crystal & space group & system & theory & remark & result & expt. \\
\hline
famatinite-type Cu$_3$AsSe$_4$ & - & Ge substituting for Cu (GeCu) (site 2 of 2), 1 out of 12 & r²SCAN & - & length of lattice vector a 5.586 angstrom; c lattice constant 11.31 angstrom; average bond length at the dopant site (4 nearest neighbors) 2.403 angstrom; relative change in volume per atom 2.986 % & - \\
La-Y-Al compound La$_{14}$YAl & P4/mmm & - & r²SCAN & - & length of lattice vector a 7.362 angstrom; c lattice constant 10.33 angstrom & - \\
B2 DyAl & - & - & PBEsol & - & length of lattice vector a 3.557 angstrom; density 6.989 g/cm3; avg. NN distance r$_{NN}$ 3.081 angstrom; shortest interatomic contact 3.081 angstrom & a = 3.683 Å (CsCl type, X-ray diffraction); DyAl (rhombic, Pbcm): density 6.783 g/cm³ (X-ray density) \\
Cu₂ZnGeS₂Se₂ & Pmn2₁ & - & r²SCAN & - & length of lattice vector a 7.676 angstrom; lattice constant b 6.644 angstrom; c lattice constant 6.307 angstrom & - \\
Sr$_2$ZrSnO$_6$ (strontium zirconium tin oxide) & P2$_1$/c & - & HSE06 & - & length of lattice vector a 5.745 angstrom; lattice constant b 5.773 angstrom; c lattice constant 9.954 angstrom; density 5.924 g/cm3; avg. NN distance r$_{NN}$ 2.156 angstrom; angle between the a and c axes of the conventional cell 125.2 deg & - \\
PtPdTe$_2$Se$_2$ & Pc & P substituting for Te (PTe) (next to 1 Pd, 2 Pt and 1 Se), 1 out of 8 & PBEsol & - & length of lattice vector a 6.351 angstrom; lattice constant b 6.284 angstrom; c lattice constant 6.294 angstrom; average bond length at the dopant site (4 nearest neighbors) 2.444 angstrom; relative change in volume per atom -2.169 % & - \\
ε-dititanium nitride & - & Ce substituting for Ti (CeTi), x_Ce = 12.5% & r²SCAN & - & length of lattice vector a 5.085 angstrom; c lattice constant 3.101 angstrom; average bond length at the dopant site (3 nearest neighbors) 2.355 angstrom; relative change in volume per atom 8.786 % & - \\
InSiTe3 & P-31m & Sn substituting for Si, 1 in 6 & r²SCAN+D3(BJ) & - & length of lattice vector a 7.129 angstrom; c lattice constant 7.253 angstrom; average bond length at the dopant site (4 nearest neighbors) 2.674 angstrom; relative change in volume per atom 1.739 % & - \\
Rh-Ni compound RhNi$_4$ & I4/m & - & PBEsol & - & length of lattice vector a 5.611 angstrom; c lattice constant 3.537 angstrom; density 10.07 g/cm3; avg. NN distance r$_{NN}$ 2.474 angstrom; shortest interatomic contact 2.466 angstrom & - \\
rhombohedral perovskite BiAlO₃ & - & substitutional Ir on the Bi site, x_Ir = 12.5% & HSE06 & - & length of lattice vector a 5.331 angstrom; c lattice constant 13.32 angstrom; average bond length at the dopant site (6 nearest neighbors) 2.155 angstrom; relative change in volume per atom -1.749 % & - \\
WPt4 & I4/m & - & r²SCAN & - & length of lattice vector a 6.246 angstrom; c lattice constant 3.902 angstrom; density 21.04 g/cm3; avg. NN distance r$_{NN}$ 2.740 angstrom; shortest interatomic contact 2.736 angstrom & - \\
In$_7$Te$_{10}$ (indium telluride) & R32 & Fe substituting for Te (FeTe) (site 5 of 5), 1 out of 20 & HSE06 & - & length of lattice vector a 14.90 angstrom; c lattice constant 18.90 angstrom; average bond length at the dopant site (3 nearest neighbors) 2.821 angstrom; relative change in volume per atom -6.103 % & - \\
CaPtAs (calcium platinum arsenide) & P$\bar{6}$m2 & - & r²SCAN & - & length of lattice vector a 4.201 angstrom; c lattice constant 12.66 angstrom & - \\
Fe$_3$SnC (iron tin carbide) & Pm$\bar{3}$m & Pb substituting for Sn (PbSn), 1 out of 8 & r²SCAN & - & length of lattice vector a 3.912 angstrom; relative change in volume per atom 9.672 % & - \\
lithium tetraiodogallate & I$\bar{4}$ & - & HSE06 & - & length of lattice vector a 6.716 angstrom; c lattice constant 11.43 angstrom & - \\
YAlN$_2$ (yttrium aluminum nitride) & Pna2$_1$ & - & HSE06 & - & length of lattice vector a 5.959 angstrom; lattice constant b 6.993 angstrom; c lattice constant 5.237 angstrom & - \\
Zr$_2$TiVN$_4$ (zirconium titanium vanadium nitride) & R3m & - & r²SCAN & - & length of lattice vector a 3.113 angstrom; c lattice constant 30.17 angstrom & - \\
Ti3SiO8 & P2/m & Pd substituting for Si, 1 in 4 & r²SCAN & - & length of lattice vector a 4.520 angstrom; lattice constant b 2.904 angstrom; c lattice constant 9.068 angstrom; average bond length at the dopant site (6 nearest neighbors) 1.987 angstrom; relative change in volume per atom 1.750 % & - \\
PdNiGe (palladium nickel germanide) & P4/nmm & Mg substituting for Pd (MgPd), 1 out of 8 & r²SCAN & - & length of lattice vector a 3.658 angstrom; c lattice constant 6.166 angstrom; average bond length at the dopant site (13 nearest neighbors) 2.876 angstrom; relative change in volume per atom 1.910 % & - \\
Cd$_4$HgS$_4$Se & P1 & Sb substituting for S (SbS) (site 4 of 4), 1 out of 16 & r²SCAN & - & length of lattice vector a 4.208 angstrom; lattice constant b 5.986 angstrom; c lattice constant 11.15 angstrom; average bond length at the dopant site (4 nearest neighbors) 2.730 angstrom; relative change in volume per atom 1.493 % & - \\
Al$_6$N$_5$As & R3 & Se substituting for As (SeAs), 1 out of 4 & r²SCAN & - & length of lattice vector a 5.635 angstrom; c lattice constant 15.77 angstrom; average bond length at the dopant site (4 nearest neighbors) 2.345 angstrom; relative change in volume per atom 0.477 % & - \\
SrMg$_2$Zn$_2$Ge$_2$ (strontium magnesium zinc germanide) & R$\bar{3}$m & In substituting for Ge (InGe), 1 out of 8 & PBEsol & - & length of lattice vector a 4.440 angstrom; c lattice constant 25.14 angstrom; average bond length at the dopant site (10 nearest neighbors) 2.996 angstrom; relative change in volume per atom 1.305 % & - \\
Ti$_4$WN$_5$ (titanium tungsten nitride) & Fmmm & - & r²SCAN & doubtful: the k-mesh, or the interpolation on it, may be too coarse & length of lattice vector a 4.266 angstrom; lattice constant b 4.261 angstrom & - \\
Ga4As3Bi & Amm2 & Ge substituting for As (site 1 of 2), 4.17% Ge & r²SCAN & - & length of lattice vector a 4.080 angstrom; lattice constant b 8.290 angstrom; c lattice constant 11.79 angstrom; average bond length at the dopant site (4 nearest neighbors) 2.442 angstrom; relative change in volume per atom -0.034 % & - \\